{"compound": "adsorbed CH3CCHC(CH2)O on the Al/Cu-terminated (001) facet of the η2 phase of CuAl (lattice parameters a > c > b)", "method": "rev-vdW-DF2", "shortest bond from adsorbate C to surface Al [Å]": 2.03, "shortest bond from adsorbate O to surface Al [Å]": 1.80, "longest C-C bond length within the adsorbate [Å]": 1.50, "C-O bond length within the adsorbate [Å]": 1.30}
{"compound": "Ni(EtCp)2 adsorbed on Al-terminated NiAl(100)", "method": "rev-vdW-DF2", "shortest bond from adsorbate C to surface Al [Å]": 2.05, "longest C-C bond length within the adsorbate [Å]": 1.55, "longest Ni-C bond length within the adsorbate [Å]": 2.16}
{"compound": "CHCO adsorbed on Al/Ru-terminated RuAl(110)", "method": "rev-vdW-DF2", "shortest bond from adsorbate C to surface Al [Å]": 2.10, "shortest bond from adsorbate C to surface Ru [Å]": 2.09, "shortest bond from adsorbate O to surface Al [Å]": 1.96, "C-H bond length within the adsorbate [Å]": 1.10, "C-C bond length within the adsorbate [Å]": 1.39, "C-O bond length within the adsorbate [Å]": 1.30}
{"compound": "CHOH* on Al/Cu-terminated θ-CuAl2(101)", "method": "rev-vdW-DF2", "shortest bond from adsorbate C to surface Al [Å]": 1.97, "shortest bond from adsorbate C to surface Cu [Å]": 2.01, "shortest bond from adsorbate O to surface Al [Å]": 1.94, "C-H bond length within the adsorbate [Å]": 1.10, "C-O bond length within the adsorbate [Å]": 1.51, "O-H bond length within the adsorbate [Å]": 0.98}